optB88-vdW//r²SCAN+rVV10 run on non-crystalline SiO2 with 4.1 surface OH groups per square nanometer, reaction O-[C3H9Si]* + Hf(MeCp)2Me2 → O-Hf(MeCp)2Me* + [C3H9Si]Me (Hf(MeCp)2Me2 = dimethylbis(methylcyclopentadienyl)hafnium) at a full inhibitor layer of (dimethylamino)trimethylsilane (bound by SiMe3(NMe2) + H* → SiC3H9* + C2H7N; 2.8 per nm²), less one molecule per cell,, slab cell with a surface area of 1.45 nm² (remark: not checked against measurements; a higher saddle may lie on the way; from a constrained structure, not a true saddle; one patch of a glass that a learned potential made; the slab has a lower form) finished: saddle-point energy relative to the isolated reactants = 2.36 eV, activation barrier from the adsorbed state = 3.49 eV
optB88-vdW//r²SCAN+rVV10 run on amorphous Si3N4 with 4.3 NH2 and 4.3 NH per nm², reaction [C11H19O2]* + Ru(EtCp)2 → EtCp* + [C11H19O2]Ru(EtCp) (Ru(EtCp)2 = bis(ethylcyclopentadienyl)ruthenium) at a full inhibitor layer of 2,2,6,6-tetramethyl-3,5-heptanedione (enol) (bound by Hthd + NH2* → C11H19O2* + NH3; 1.7 per nm²), less one molecule per cell,, 1.16 nm² cell (remark: not checked against measurements; from a constrained structure, not a true saddle; its edge-sharing tetrahedra may be unusually reactive; one patch of a glass that a learned potential made; the reference layer relaxed to a lower form; the slab has a lower form) finished: saddle-point energy relative to the isolated reactants = 5.93 eV
optB88-vdW//r²SCAN+rVV10 run on non-crystalline HfO2 with 6.7 surface OH groups per square nanometer, reaction O-[C3H9Si]* + HfCpCl3 → O-Hf(C5H5)Cl2* + [C3H9Si]Cl (HfCpCl3 = trichloro(cyclopentadienyl)hafnium) at a full inhibitor layer of (dimethylamino)trimethylsilane (bound by SiMe3(NMe2) + H* → SiC3H9* + C2H7N; 2.5 per nm²), slab cell with a surface area of 1.19 nm² (remark: not checked against measurements; from a constrained structure, not a true saddle; one patch of a glass that a learned potential made; the products lie above the transition state) finished: saddle-point energy relative to the isolated reactants = -0.13 eV
rev-vdW-DF2//r²SCAN+rVV10 run on pristine W(110), reaction Mo(NtBu)2(NMe2)2 → Mo(NtBu)(NMe2)2* + NtBu* (Mo(NtBu)2(NMe2)2 = bis(tert-butylimido)bis(dimethylamido)molybdenum) at a full inhibitor layer of aniline (bound by aniline → C6H6N* + ½ H2; 2.0 per nm²), slab cell with a surface area of 1.48 nm² (remark: not checked against measurements; an unconfirmed saddle) finished: saddle-point energy relative to the isolated reactants = 1.65 eV, activation barrier from the adsorbed state = 2.60 eV, ΔE‡ shift of the TS level by the inhibitor (inhibited − uninhibited, best site on each) = 6.10 eV
rev-vdW-DF2//r²SCAN+rVV10 run on pristine Cu(111), reaction [C2H5S]* + Hf(NMe2)4 → NMe2* + [C2H5S]Hf(NMe2)3 (Hf(NMe2)4 = tetrakis(dimethylamido)hafnium) at a full inhibitor layer of ethanethiol (bound by EtSH → C2H5S* + ½ H2; 6.1 per nm²), slab cell with a surface area of 1.48 nm² (remark: not checked against measurements; a higher saddle may lie on the way; a surface atom is drawn up, over an unknown barrier; an inhibitor lifts off the surface, over an unknown barrier; from a constrained structure, not a true saddle; includes a rearrangement of the surface; the top may be a constrained point on the way into the layer) finished: saddle-point energy relative to the isolated reactants = 2.23 eV
optB88-vdW//r²SCAN+rVV10 run on pristine Ru(0001), reaction Ru(PhEt)(Et-chd) → Ru(PhEt)* + Et-chd* (Ru(PhEt)(Et-chd) = (1-ethyl-1,4-cyclohexadiene)(ethylbenzene)ruthenium) at a full inhibitor layer of 3-hexyne (bound by hexyne → C6H9* + ½ H2; 3.2 per nm²), slab cell with a surface area of 1.57 nm² (remark: not checked against measurements; a structure isn't fully relaxed; from a constrained structure, not a true saddle; its electronic state is in doubt; the inhibitors move aside, over an unknown barrier) finished: saddle-point energy relative to the isolated reactants = 7.13 eV, activation barrier from the adsorbed state = 8.09 eV, ΔE‡ shift of the TS level by the inhibitor (inhibited − uninhibited, best site on each) = 8.95 eV
optB88-vdW//r²SCAN+rVV10 run on amorphous Al2O3 with 7.2 OH per nm², reaction O-H* + HBpin → O-B(pin)* + H2 (HBpin = pinacolborane), 1.11 nm² cell (remark: r2SCAN+rVV10 missed its lab check on barriers; a higher saddle may lie on the way; one patch of a glass that a learned potential made; other bonds change too; the slab has a lower form) finished: saddle-point energy relative to the isolated reactants = -0.47 eV
r²SCAN+rVV10 run on TiN(100) (clean surface), reaction MoF6 → MoF6* (between the inhibitors) at a full inhibitor layer of butylphosphonic acid (bound by BuPO3H2 → PC4H10O3* + ½ H2; 5.6 per nm²), less one molecule per cell,, slab cell with a surface area of 1.78 nm² (remark: not checked against measurements; the top may be a constrained point on the way into the layer) finished: saddle-point energy relative to the isolated reactants = -1.55 eV